Relaxed structures from a DFT study of atomic H adsorbed on Si-terminated C54-TiSi2(111) precovered with 17.6 H per nm²

They can include metastable forms and reference structures, such as a clean host or a free molecule. Learned potentials proposed many of the starting structures, and made any amorphous part.

A slab (H24Si48Ti24), relaxed in rev-vdW-DF2 with the first 30 atoms held:
96
Lattice="11.8869 0 0 -3.2621 11.4608 0 0 0 22.5" pbc="T T F"
Si 0.07 2.651 6
Si 6.014 2.651 6
Si 2.945 6.471 6
Si 8.889 6.471 6
Si -0.123 10.292 6
Si 5.82 10.292 6
Si 3.042 1.896 6.934
Si 8.986 1.896 6.934
Si -0.026 5.716 6.934
Si 5.917 5.716 6.934
Si 2.849 9.536 6.934
Si 8.792 9.536 6.934
Ti 5.072 0.384 7.256
Ti 11.016 0.384 7.256
Ti 2.004 4.204 7.256
Ti 7.947 4.204 7.256
Ti -1.065 8.024 7.256
Ti 4.879 8.024 7.256
Ti -0.968 3.448 8.19
Ti 4.975 3.448 8.19
Ti 1.907 7.269 8.19
Ti 7.85 7.269 8.19
Ti -1.162 11.089 8.19
Ti 4.782 11.089 8.19
Si 1.062 1.936 8.512
Si 7.005 1.936 8.512
Si 3.937 5.757 8.512
Si 9.88 5.757 8.512
Si 0.868 9.577 8.512
Si 6.812 9.577 8.512
Si 3.983 1.179 9.403
Si 9.949 1.214 9.41
Si 0.94 5.033 9.385
Si 6.873 5.016 9.391
Si -2.103 8.845 9.42
Si 3.802 8.841 9.394
Si 2.895 3.461 9.709
Si 8.843 3.463 9.701
Si -0.163 7.266 9.666
Si 5.788 7.29 9.708
Si 2.697 11.103 9.717
Si 8.648 11.082 9.706
Si 0.055 2.749 10.689
Si 5.98 2.693 10.684
Si 2.932 6.532 10.671
Si 8.832 6.532 10.669
Si 5.76 10.309 10.651
Si -0.244 10.307 10.77
Ti 1.932 1.106 10.936
Ti 4.842 4.916 10.933
Ti -1.073 5.007 10.94
Ti 1.759 8.734 10.924
Ti 7.941 1.119 10.988
Ti 7.767 8.805 10.971
Ti 10.826 0.44 11.899
Si 0.844 6.473 11.939
Ti -1.158 7.985 11.904
Ti 5.037 0.305 12.05
Si 3.831 2.549 11.975
Si 9.891 2.762 11.995
Ti 2.001 4.169 12.034
Ti 7.91 4.175 12.019
Si 6.721 6.396 11.973
Ti 4.912 8.025 12.033
Si 3.64 10.191 11.993
Si -2.288 10.323 12.295
H 9.063 0.91 12.459
Si 1.064 1.771 13.208
Si 6.997 1.913 13.211
Si 4 5.715 13.191
Si 9.939 5.73 13.202
Si 0.922 9.343 13.222
Si 6.956 9.534 13.229
H 9.019 3.236 13.288
H 3.146 3.266 13.285
H 6.043 7.12 13.28
H 2.935 10.901 13.296
H 6.738 3.478 13.438
H 8.329 5.432 13.427
H 3.766 7.278 13.439
H 9.716 7.283 13.448
H 11.393 1.448 13.477
H 5.409 1.576 13.461
H 0.872 3.348 13.455
H 2.412 5.42 13.461
H 5.333 9.271 13.451
H 0.665 10.912 13.48
H 6.796 11.078 13.518
H -0.532 8.827 13.56
H -2.086 10.458 13.793
H 1.634 1.369 14.536
H -1.447 5.28 14.544
H 4.565 5.29 14.516
H 1.599 8.951 14.501
H 7.532 1.497 14.552
H 7.464 9.088 14.568

A slab (H24Si48Ti24), relaxed in rev-vdW-DF2 with the first 30 atoms held:
96
Lattice="11.8869 0 0 -3.2621 11.4608 0 0 0 22.5" pbc="T T F"
Si 0.07 2.651 6
Si 6.014 2.651 6
Si 2.945 6.471 6
Si 8.889 6.471 6
Si -0.123 10.292 6
Si 5.82 10.292 6
Si 3.042 1.896 6.934
Si 8.986 1.896 6.934
Si -0.026 5.716 6.934
Si 5.917 5.716 6.934
Si 2.849 9.536 6.934
Si 8.792 9.536 6.934
Ti 5.072 0.384 7.256
Ti 11.016 0.384 7.256
Ti 2.004 4.204 7.256
Ti 7.947 4.204 7.256
Ti -1.065 8.024 7.256
Ti 4.879 8.024 7.256
Ti -0.968 3.448 8.19
Ti 4.975 3.448 8.19
Ti 1.907 7.269 8.19
Ti 7.85 7.269 8.19
Ti -1.162 11.089 8.19
Ti 4.782 11.089 8.19
Si 1.062 1.936 8.512
Si 7.005 1.936 8.512
Si 3.937 5.757 8.512
Si 9.88 5.757 8.512
Si 0.868 9.577 8.512
Si 6.812 9.577 8.512
Si 3.998 1.168 9.409
Si 9.959 1.226 9.414
Si 0.958 5.013 9.399
Si 6.887 5.035 9.401
Si -2.096 8.823 9.433
Si 3.826 8.838 9.426
Si 2.885 3.436 9.697
Si 8.839 3.472 9.721
Si -0.152 7.254 9.674
Si 5.79 7.262 9.661
Si 2.718 11.105 9.729
Si 8.649 11.057 9.69
Si 5.741 10.32 10.639
Si -0.039 2.688 10.74
Si 5.978 2.705 10.701
Si 2.907 6.506 10.698
Si 8.813 6.504 10.714
Si -0.226 10.302 10.764
Ti 1.937 1.096 10.91
Ti 4.842 4.926 10.892
Ti -1.049 4.998 10.905
Ti 1.77 8.733 10.932
Ti 7.997 1.177 11.048
Ti 7.757 8.791 10.965
Ti 10.843 0.376 11.885
Ti -1.138 7.928 11.933
Ti 4.844 8.12 11.886
Si 3.801 2.576 11.99
Ti 1.929 4.127 11.983
Ti 7.805 4.272 12.008
Si 6.705 6.536 12.046
Si 3.617 10.255 12.024
Ti 5.02 0.347 12.052
Si 0.897 6.43 12.062
Si 9.885 2.821 12.235
Si -2.255 10.277 12.254
H 9.157 0.961 12.488
Si 1.101 1.691 13.198
Si 7.037 1.958 13.249
H 7.194 5.64 13.243
Si 10.121 5.554 13.234
Si 4.521 5.936 13.159
Si 0.913 9.353 13.224
Si 6.922 9.441 13.233
H 3.151 3.343 13.281
H 1.663 5.627 13.26
H 2.891 10.941 13.317
H 0.853 3.251 13.44
H 3.829 7.362 13.363
H 5.333 9.198 13.445
H 11.52 1.191 13.523
H 5.447 1.623 13.47
H 6.802 3.513 13.509
H 9.81 7.099 13.502
H 0.632 10.918 13.472
H 6.795 11 13.495
H 8.711 4.959 13.645
H -0.523 8.795 13.581
H 10.012 2.827 13.74
H -2.088 10.451 13.753
H 1.744 1.307 14.497
H -1.077 5.142 14.502
H 1.617 8.985 14.497
H 7.548 1.526 14.594
H 4.806 5.575 14.591
H 7.457 9.015 14.567

A slab (H24Si48Ti24), relaxed in rev-vdW-DF2 with the first 30 atoms held:
96
Lattice="11.8869 0 0 -3.2621 11.4608 0 0 0 22.5" pbc="T T F"
Si 0.07 2.651 6
Si 6.014 2.651 6
Si 2.945 6.471 6
Si 8.889 6.471 6
Si -0.123 10.292 6
Si 5.82 10.292 6
Si 3.042 1.896 6.934
Si 8.986 1.896 6.934
Si -0.026 5.716 6.934
Si 5.917 5.716 6.934
Si 2.849 9.536 6.934
Si 8.792 9.536 6.934
Ti 5.072 0.384 7.256
Ti 11.016 0.384 7.256
Ti 2.004 4.204 7.256
Ti 7.947 4.204 7.256
Ti -1.065 8.024 7.256
Ti 4.879 8.024 7.256
Ti -0.968 3.448 8.19
Ti 4.975 3.448 8.19
Ti 1.907 7.269 8.19
Ti 7.85 7.269 8.19
Ti -1.162 11.089 8.19
Ti 4.782 11.089 8.19
Si 1.062 1.936 8.512
Si 7.005 1.936 8.512
Si 3.937 5.757 8.512
Si 9.88 5.757 8.512
Si 0.868 9.577 8.512
Si 6.812 9.577 8.512
Si 4.039 1.21 9.433
Si 9.956 1.194 9.427
Si 0.942 5.044 9.392
Si 6.84 5 9.421
Si -2.105 8.833 9.428
Si 3.811 8.836 9.402
Si 2.896 3.446 9.697
Si 8.824 3.465 9.705
Si -0.142 7.278 9.735
Si 5.776 7.281 9.717
Si 2.713 11.083 9.688
Si 8.685 11.086 9.723
Si -0.007 2.646 10.62
Si 2.816 6.541 10.61
Si 8.833 6.454 10.675
Si -0.217 10.325 10.678
Si 5.767 10.31 10.659
Si 5.871 2.686 10.789
Ti 1.784 8.81 10.93
Ti 7.9 1.108 10.971
Ti 2.044 1.191 11.034
Ti -0.982 5.006 11.038
Ti 4.785 4.99 10.977
Ti 7.761 8.745 10.973
Ti 4.952 0.352 11.929
Ti 10.919 0.41 11.943
Ti 1.745 4.184 11.883
Si 9.812 2.685 11.961
Si 6.687 6.394 12.03
Ti -1.161 8.029 11.987
Ti 4.865 8.015 12.024
Si 3.687 10.277 11.979
Ti 7.887 4.16 12.055
Si -2.245 10.378 12.077
Si 3.871 2.82 12.287
Si 1.022 6.633 12.272
H 3.268 1.021 12.441
H 9.159 1.015 12.394
H 8.859 8.239 12.358
H -0.067 4.415 12.479
Si 3.453 5.899 13.127
Si 7.011 1.752 13.24
Si 0.977 9.411 13.235
Si 6.962 9.537 13.218
Si 1.124 1.791 13.286
H 9.045 3.213 13.284
Si 10.035 5.686 13.285
H 5.939 7.098 13.311
H 3.63 7.467 13.405
H 5.35 9.289 13.437
H 11.446 1.504 13.511
H 6.752 3.325 13.494
H 8.434 5.406 13.491
H -0.577 9.117 13.53
H 0.856 10.98 13.507
H 6.808 11.088 13.519
H 5.574 1.196 13.585
H 1.051 3.359 13.581
H -1.966 7.238 13.608
H 4.015 2.795 13.789
H 7.69 1.367 14.523
H 3.811 5.458 14.528
H 1.578 8.999 14.543
H 7.494 9.081 14.544
H 1.689 1.345 14.599
H -1.339 5.197 14.606

A slab (H25Si48Ti24), relaxed in rev-vdW-DF2 with the first 30 atoms held:
97
Lattice="11.8869 0 0 -3.2621 11.4608 0 0 0 22.5" pbc="T T F"
Si 0.07 2.651 6
Si 6.014 2.651 6
Si 2.945 6.471 6
Si 8.889 6.471 6
Si -0.123 10.292 6
Si 5.82 10.292 6
Si 3.042 1.896 6.934
Si 8.986 1.896 6.934
Si -0.026 5.716 6.934
Si 5.917 5.716 6.934
Si 2.849 9.536 6.934
Si 8.792 9.536 6.934
Ti 5.072 0.384 7.256
Ti 11.016 0.384 7.256
Ti 2.004 4.204 7.256
Ti 7.947 4.204 7.256
Ti -1.065 8.024 7.256
Ti 4.879 8.024 7.256
Ti -0.968 3.448 8.19
Ti 4.975 3.448 8.19
Ti 1.907 7.269 8.19
Ti 7.85 7.269 8.19
Ti -1.162 11.089 8.19
Ti 4.782 11.089 8.19
Si 1.062 1.936 8.512
Si 7.005 1.936 8.512
Si 3.937 5.757 8.512
Si 9.88 5.757 8.512
Si 0.868 9.577 8.512
Si 6.812 9.577 8.512
Si 4.038 1.204 9.437
Si 9.953 1.202 9.425
Si 0.944 5.033 9.397
Si 6.856 5.001 9.43
Si -2.083 8.838 9.428
Si 3.815 8.823 9.403
Si 2.905 3.455 9.701
Si 8.835 3.454 9.721
Si -0.125 7.25 9.722
Si 5.793 7.298 9.726
Si 2.691 11.063 9.676
Si 8.69 11.082 9.701
Si -0.044 2.624 10.621
Si 2.878 6.536 10.658
Si 8.86 6.509 10.666
Si 5.791 10.337 10.659
Si 5.853 2.681 10.774
Si -0.279 10.284 10.752
Ti 7.871 1.097 10.911
Ti 1.787 8.794 10.917
Ti 2.028 1.177 11.015
Ti -1.017 4.967 11.01
Ti 4.83 4.99 11.049
Ti 7.803 8.807 11.019
Ti 4.944 0.332 11.934
Ti 10.912 0.429 11.87
Ti 1.726 4.17 11.878
Ti -1.12 7.99 11.949
Si 3.697 10.285 11.923
Si 9.689 2.562 12.03
Ti 7.889 4.198 12.045
Si 6.767 6.49 12.002
Ti 4.866 8.029 12.017
Si 0.998 6.585 12.208
Si 3.838 2.784 12.274
Si -2.248 10.414 12.313
H 3.234 0.979 12.435
H -0.086 4.404 12.449
H 9.078 8.675 12.431
H 4.987 5.002 12.892
Si 7.036 1.723 13.208
Si 3.508 5.666 13.201
Si 10.018 5.689 13.249
Si 1.023 9.332 13.24
Si 6.859 9.664 13.208
Si 1.1 1.805 13.259
H 9.015 3.312 13.305
H 5.97 7.103 13.287
H 3.714 7.24 13.406
H 5.263 9.322 13.424
H 6.591 11.218 13.396
H 11.416 1.518 13.457
H 6.778 3.282 13.484
H 8.402 5.451 13.465
H -1.996 7.246 13.536
H 0.86 10.897 13.525
H 5.595 1.171 13.578
H 1.021 3.366 13.56
H -0.449 8.871 13.581
H 4.017 2.765 13.772
H -2.047 10.39 13.809
H 7.736 1.332 14.476
H 1.69 8.918 14.515
H 1.654 1.346 14.573
H -1.367 5.224 14.583
H 7.375 9.258 14.559
H 3.643 5.292 14.655

A slab (H25Si48Ti24), relaxed in rev-vdW-DF2 with the first 30 atoms held:
97
Lattice="11.8869 0 0 -3.2621 11.4608 0 0 0 22.5" pbc="T T F"
Si 0.07 2.651 6
Si 6.014 2.651 6
Si 2.945 6.471 6
Si 8.889 6.471 6
Si -0.123 10.292 6
Si 5.82 10.292 6
Si 3.042 1.896 6.934
Si 8.986 1.896 6.934
Si -0.026 5.716 6.934
Si 5.917 5.716 6.934
Si 2.849 9.536 6.934
Si 8.792 9.536 6.934
Ti 5.072 0.384 7.256
Ti 11.016 0.384 7.256
Ti 2.004 4.204 7.256
Ti 7.947 4.204 7.256
Ti -1.065 8.024 7.256
Ti 4.879 8.024 7.256
Ti -0.968 3.448 8.19
Ti 4.975 3.448 8.19
Ti 1.907 7.269 8.19
Ti 7.85 7.269 8.19
Ti -1.162 11.089 8.19
Ti 4.782 11.089 8.19
Si 1.062 1.936 8.512
Si 7.005 1.936 8.512
Si 3.937 5.757 8.512
Si 9.88 5.757 8.512
Si 0.868 9.577 8.512
Si 6.812 9.577 8.512
Si 4.036 1.204 9.437
Si 9.953 1.202 9.425
Si 0.944 5.033 9.396
Si 6.857 5.002 9.431
Si -2.083 8.838 9.427
Si 3.816 8.823 9.403
Si 2.904 3.455 9.701
Si 8.834 3.454 9.721
Si -0.124 7.25 9.722
Si 5.792 7.297 9.726
Si 2.69 11.064 9.675
Si 8.689 11.082 9.701
Si -0.046 2.624 10.62
Si 2.876 6.536 10.658
Si 8.86 6.509 10.666
Si 5.791 10.337 10.658
Si 5.853 2.682 10.775
Si -0.278 10.284 10.753
Ti 7.87 1.097 10.91
Ti 1.788 8.794 10.917
Ti 2.028 1.177 11.016
Ti -1.018 4.966 11.009
Ti 4.829 4.991 11.05
Ti 7.803 8.808 11.02
Ti 4.943 0.332 11.935
Ti 10.913 0.429 11.871
Ti 1.724 4.169 11.877
Ti -1.119 7.99 11.949
Si 3.698 10.286 11.924
Si 9.687 2.558 12.03
Ti 7.89 4.198 12.047
Si 6.767 6.491 12.003
Ti 4.865 8.029 12.016
Si 0.996 6.584 12.209
Si 3.836 2.783 12.273
Si -2.248 10.413 12.313
H 3.233 0.978 12.438
H -0.092 4.394 12.447
H 9.08 8.678 12.432
H 4.984 5.003 12.893
Si 7.036 1.722 13.208
Si 3.503 5.667 13.2
Si 10.022 5.691 13.248
Si 1.024 9.33 13.24
Si 6.857 9.665 13.208
Si 1.097 1.806 13.259
H 9.019 3.31 13.305
H 5.969 7.104 13.287
H 3.711 7.24 13.407
H 5.261 9.323 13.423
H 6.59 11.219 13.396
H 11.414 1.525 13.456
H 6.781 3.282 13.485
H 8.407 5.452 13.467
H -1.992 7.247 13.535
H 0.862 10.896 13.527
H 5.595 1.173 13.578
H 1.023 3.368 13.562
H -0.449 8.87 13.58
H 4.014 2.761 13.771
H -2.046 10.39 13.808
H 7.736 1.331 14.477
H 1.69 8.918 14.517
H 1.649 1.346 14.575
H -1.361 5.228 14.582
H 7.373 9.259 14.559
H 3.636 5.292 14.654

A slab (H25Si48Ti24), relaxed in rev-vdW-DF2 with the first 30 atoms held:
97
Lattice="11.8869 0 0 -3.2621 11.4608 0 0 0 22.5" pbc="T T F"
Si 0.07 2.651 6
Si 6.014 2.651 6
Si 2.945 6.471 6
Si 8.889 6.471 6
Si -0.123 10.292 6
Si 5.82 10.292 6
Si 3.042 1.896 6.934
Si 8.986 1.896 6.934
Si -0.026 5.716 6.934
Si 5.917 5.716 6.934
Si 2.849 9.536 6.934
Si 8.792 9.536 6.934
Ti 5.072 0.384 7.256
Ti 11.016 0.384 7.256
Ti 2.004 4.204 7.256
Ti 7.947 4.204 7.256
Ti -1.065 8.024 7.256
Ti 4.879 8.024 7.256
Ti -0.968 3.448 8.19
Ti 4.975 3.448 8.19
Ti 1.907 7.269 8.19
Ti 7.85 7.269 8.19
Ti -1.162 11.089 8.19
Ti 4.782 11.089 8.19
Si 1.062 1.936 8.512
Si 7.005 1.936 8.512
Si 3.937 5.757 8.512
Si 9.88 5.757 8.512
Si 0.868 9.577 8.512
Si 6.812 9.577 8.512
Si 4.038 1.201 9.44
Si 9.96 1.196 9.419
Si 0.939 5.019 9.411
Si 6.879 5.013 9.412
Si -2.106 8.848 9.44
Si 3.834 8.829 9.415
Si 8.829 3.44 9.716
Si 2.904 3.452 9.717
Si -0.162 7.255 9.685
Si 5.792 7.287 9.714
Si 2.701 11.064 9.69
Si 8.685 11.095 9.712
Si -0.022 2.631 10.663
Si 2.853 6.475 10.667
Si 8.815 6.498 10.665
Si -0.274 10.29 10.75
Si 5.772 10.337 10.674
Si 5.879 2.689 10.77
Ti 7.9 1.135 10.898
Ti 4.851 4.997 10.949
Ti 2.048 1.202 11.034
Ti -1.076 4.93 10.968
Ti 1.826 8.793 10.97
Ti 7.772 8.795 11.056
Ti 4.939 0.338 11.945
Ti 10.885 0.404 11.893
Ti 1.789 4.213 11.934
Ti -1.161 8.013 11.93
Si 9.716 2.578 12.044
Ti 7.89 4.187 12.038
Si 0.801 6.542 12.021
Si 6.743 6.485 12.002
Ti 4.74 8.035 11.958
Si 3.733 10.409 11.974
Si 3.919 2.823 12.286
H 2.885 8.162 12.324
Si -2.247 10.432 12.309
H -0.054 4.462 12.409
H 9.067 8.713 12.449
H 3.251 1.012 12.455
Si 7.048 1.708 13.206
Si 4.037 5.575 13.241
Si 10.01 5.705 13.213
Si 1.099 1.798 13.271
H 9.036 3.315 13.318
Si 0.998 9.35 13.253
Si 6.803 9.602 13.251
H 8.401 5.463 13.449
H 6.55 11.167 13.418
H 11.424 1.483 13.478
H 6.798 3.274 13.482
H 2.457 5.306 13.485
H -2.023 7.256 13.504
H 5.244 9.223 13.479
H 0.814 10.907 13.534
H 5.607 1.166 13.584
H 0.973 3.358 13.55
H 3.992 7.144 13.562
H -0.472 8.866 13.573
H 4.048 2.789 13.79
H -2.056 10.418 13.806
H 7.747 1.32 14.476
H -1.343 5.247 14.537
H 1.657 8.925 14.53
H 1.643 1.359 14.597
H 4.569 5.118 14.564
H 7.348 9.232 14.599

A slab (H25Si48Ti24), relaxed in rev-vdW-DF2 with the first 30 atoms held:
97
Lattice="11.8869 0 0 -3.2621 11.4608 0 0 0 22.5" pbc="T T F"
Si 0.07 2.651 6
Si 6.014 2.651 6
Si 2.945 6.471 6
Si 8.889 6.471 6
Si -0.123 10.292 6
Si 5.82 10.292 6
Si 3.042 1.896 6.934
Si 8.986 1.896 6.934
Si -0.026 5.716 6.934
Si 5.917 5.716 6.934
Si 2.849 9.536 6.934
Si 8.792 9.536 6.934
Ti 5.072 0.384 7.256
Ti 11.016 0.384 7.256
Ti 2.004 4.204 7.256
Ti 7.947 4.204 7.256
Ti -1.065 8.024 7.256
Ti 4.879 8.024 7.256
Ti -0.968 3.448 8.19
Ti 4.975 3.448 8.19
Ti 1.907 7.269 8.19
Ti 7.85 7.269 8.19
Ti -1.162 11.089 8.19
Ti 4.782 11.089 8.19
Si 1.062 1.936 8.512
Si 7.005 1.936 8.512
Si 3.937 5.757 8.512
Si 9.88 5.757 8.512
Si 0.868 9.577 8.512
Si 6.812 9.577 8.512
Si 4.029 1.201 9.432
Si 9.959 1.199 9.424
Si 0.945 5.024 9.411
Si 6.876 5.002 9.41
Si -2.101 8.839 9.427
Si 3.815 8.834 9.392
Si 8.836 3.441 9.714
Si 2.896 3.453 9.713
Si -0.154 7.25 9.703
Si 5.794 7.296 9.731
Si 2.691 11.072 9.677
Si 8.69 11.091 9.699
Si -0.023 2.632 10.646
Si 8.82 6.484 10.676
Si 2.904 6.551 10.702
Si -0.284 10.289 10.748
Si 5.795 10.332 10.655
Si 5.878 2.668 10.772
Ti 7.881 1.09 10.911
Ti 4.835 4.964 10.927
Ti 1.786 8.806 10.912
Ti 2.05 1.196 11.033
Ti -1.05 4.947 10.988
Ti 7.796 8.794 11.035
Ti 4.945 0.325 11.941
Ti 10.912 0.422 11.87
Ti 1.775 4.21 11.935
Ti -1.183 7.999 11.937
Si 3.705 10.275 11.924
Si 9.708 2.554 12.026
Ti 7.892 4.163 12.043
Si 6.703 6.387 12.025
Si 0.878 6.612 12.025
Ti 4.881 8.005 12.043
Si 3.905 2.816 12.28
Si -2.255 10.42 12.306
H -0.097 4.409 12.434
H 3.239 0.951 12.456
H 9.014 8.645 12.472
Si 7.045 1.707 13.211
Si 3.948 5.583 13.199
Si 10.012 5.662 13.235
Si 1.003 9.307 13.235
Si 6.86 9.677 13.217
Si 1.1 1.794 13.269
H 9.029 3.287 13.306
H 6.028 7.126 13.318
H 5.259 9.331 13.429
H 6.577 11.231 13.388
H 11.418 1.497 13.46
H 6.784 3.271 13.482
H 0.974 3.353 13.548
H 2.405 5.228 13.5
H 8.402 5.411 13.467
H -2.011 7.216 13.524
H 3.752 7.161 13.453
H 0.87 10.871 13.54
H 5.607 1.154 13.585
H -0.469 8.851 13.573
H 4.066 2.768 13.781
H -2.03 10.387 13.798
H 7.747 1.319 14.479
H 4.525 5.187 14.526
H 1.666 8.863 14.503
H 1.64 1.354 14.595
H -1.351 5.21 14.566
H 7.371 9.285 14.574

A slab (H24Si48Ti24), relaxed in rev-vdW-DF2 with the first 30 atoms held:
96
Lattice="11.8869 0 0 -3.2621 11.4608 0 0 0 22.5" pbc="T T F"
Si 0.07 2.651 6
Si 6.014 2.651 6
Si 2.945 6.471 6
Si 8.889 6.471 6
Si -0.123 10.292 6
Si 5.82 10.292 6
Si 3.042 1.896 6.934
Si 8.986 1.896 6.934
Si -0.026 5.716 6.934
Si 5.917 5.716 6.934
Si 2.849 9.536 6.934
Si 8.792 9.536 6.934
Ti 5.072 0.384 7.256
Ti 11.016 0.384 7.256
Ti 2.004 4.204 7.256
Ti 7.947 4.204 7.256
Ti -1.065 8.024 7.256
Ti 4.879 8.024 7.256
Ti -0.968 3.448 8.19
Ti 4.975 3.448 8.19
Ti 1.907 7.269 8.19
Ti 7.85 7.269 8.19
Ti -1.162 11.089 8.19
Ti 4.782 11.089 8.19
Si 1.062 1.936 8.512
Si 7.005 1.936 8.512
Si 3.937 5.757 8.512
Si 9.88 5.757 8.512
Si 0.868 9.577 8.512
Si 6.812 9.577 8.512
Si 4.034 1.199 9.431
Si 9.956 1.202 9.427
Si 0.94 5.031 9.393
Si 6.859 4.999 9.428
Si -2.093 8.832 9.431
Si 3.814 8.83 9.395
Si 2.899 3.443 9.694
Si 8.843 3.454 9.728
Si -0.135 7.255 9.714
Si 5.793 7.289 9.73
Si 2.694 11.07 9.68
Si 8.692 11.084 9.705
Si -0.04 2.625 10.635
Si 2.834 6.541 10.601
Si 8.841 6.484 10.687
Si 5.787 10.337 10.65
Si 5.865 2.69 10.781
Si -0.28 10.283 10.752
Ti 7.873 1.102 10.916
Ti 1.783 8.799 10.912
Ti 2.043 1.182 11.026
Ti -0.995 4.973 11.032
Ti 4.8 4.995 10.981
Ti 7.794 8.786 11.029
Ti 4.936 0.337 11.938
Ti 10.914 0.423 11.874
Ti 1.743 4.16 11.876
Si 3.691 10.294 11.94
Si 9.701 2.558 12.038
Si 6.704 6.425 12.05
Ti -1.116 7.977 11.957
Ti 4.861 8.02 12.025
Ti 7.885 4.183 12.051
Si 1.041 6.6 12.243
Si 3.873 2.807 12.271
Si -2.253 10.396 12.309
H 9.079 8.656 12.434
H 3.221 0.952 12.451
H -0.063 4.411 12.473
Si 3.454 5.889 13.12
Si 7.028 1.728 13.209
Si 1.023 9.339 13.239
Si 6.846 9.666 13.208
Si 1.111 1.785 13.269
H 9.021 3.301 13.311
Si 10.017 5.679 13.267
H 5.923 7.123 13.325
H 3.621 7.456 13.395
H 5.243 9.339 13.41
H 6.585 11.22 13.395
H 11.43 1.504 13.469
H 6.759 3.297 13.472
H 8.407 5.436 13.479
H 0.856 10.9 13.528
H 5.589 1.175 13.58
H 1.037 3.351 13.561
H -1.988 7.236 13.551
H -0.445 8.867 13.584
H 4.025 2.778 13.773
H -2.046 10.382 13.804
H 7.723 1.346 14.483
H 3.81 5.451 14.521
H 1.699 8.929 14.512
H 1.665 1.333 14.586
H -1.366 5.213 14.601
H 7.354 9.254 14.56
